Simulation summary

Fe2SiS4 (iron silicon sulfide) [Fd-3m] / DFT (r2SCAN) (remark: the magnetic order is undecided) / net spin moment: 0.00 μB/atom
Cr2Be3Si [Cmcm] / DFT (r2SCAN) / net spin moment: 0.00 μB/atom